Computed values

Within r2SCAN, NdCrB4 [Pbam] is found to have an atomic volume of 10.5 Å³/atom.
CuTaO3 [R-3] was studied in r²SCAN+U, where its atomic volume equals 11.7 Å³/atom.
NaZn9Ga2 [I41/amd] was studied in r2SCAN, where its atomic volume equals 16.0 Å³/atom.
TbZnSn [P63/mmc] was studied in r2SCAN, where its atomic volume equals 23.1 Å³/atom.
Within r2SCAN, Y5Bi2O6F9 [Cm] is found to have an atomic volume of 13.6 Å³/atom.
ScRuNOF6 [Ima2] was studied in optB86b-vdW, where its atomic volume equals 16.2 Å³/atom.
Nb3InN [Cmcm] was studied in r2SCAN, where its atomic volume equals 16.0 Å³/atom.
Within r2SCAN, Sc2Mg6N [P-3m1] is found to have an atomic volume of 20.5 Å³/atom.
Within r2SCAN, La3Cu3BiAs3 [R3c] is found to have an atomic volume of 22.2 Å³/atom.
KCu2ScB2S6 [P-3] was studied in HSEsol, where its atomic volume equals 21.5 Å³/atom.
Rb2TeSeS [Cc] was studied in r²SCAN+rVV10, where its atomic volume equals 33.1 Å³/atom.
Within r2SCAN, SnSiO4 [P21] is found to have an atomic volume of 11.7 Å³/atom.
lutetium tritelluride [Cmcm] was studied in r²SCAN+D4, where its atomic volume equals 29.3 Å³/atom.
Be2GeO4 [R-3] was studied in r2SCAN, where its atomic volume equals 9.4 Å³/atom.
Within r2SCAN, LiBaAgSiTe4 [I-4] is found to have an atomic volume of 32.1 Å³/atom.
Li2UP2 [P-3m1] was studied in r²SCAN+rVV10, where its atomic volume equals 18.9 Å³/atom.
titanium(II) bromide [P63/mmc] was studied in r²SCAN+D4, where its atomic volume equals 24.3 Å³/atom.
Within r2SCAN, LiTaIrAl [F-43m] is found to have an atomic volume of 14.4 Å³/atom.
Hf2Rh5PtB [Cm] was studied in r2SCAN, where its atomic volume equals 14.5 Å³/atom.
Within r2SCAN, Y4Sn2Se5 [Immm] is found to have an atomic volume of 27.1 Å³/atom.
Within PBEsol, Sr2AlRhO6 [Fm-3m] is found to have an atomic volume of 11.2 Å³/atom.
GaCrVO4Br [C2/m] was studied in r²SCAN+U, where its atomic volume equals 13.3 Å³/atom.
Mg2Nb2Ag5In [P4mm] was studied in PBEsol, where its atomic volume equals 17.9 Å³/atom.
LiAl2F7 [C2/c] was studied in r2SCAN, where its atomic volume equals 9.9 Å³/atom.